Computed values

HSE06 hybrid DFT run on alpha-Al2O3 (space group R-3c), La on Al's site next to Zr on Al's site, charge 0, spin 1/2, about C3 symmetry, nucleus: Al with 6 O at 1.84 to 2.01 Å, 3.56 Å from the atom with the most spin, mean of 3 alike finished: quadrupole coupling constant C_Q(²⁷Al) = -4.51 MHz, asymmetry parameter of the electric-field-gradient (EFG) tensor = 0.64, Voronoi spin population of the atom = 0.001 electrons, PAW-sphere p spin population of the atom = 0.001 electrons
DD-PBE0 on HSE06 geometries run on AlN, substitutional Ru on the Al site, charge -2, spin 3/2, about C3v symmetry, nucleus: Al with 4 N at 1.81 to 1.92 Å, 3.1 Å from the atom with the most spin, mean of 6 alike finished: quadrupole coupling constant C_Q(²⁷Al) = -7.25 MHz, Voronoi spin population of the atom = 0.023 electrons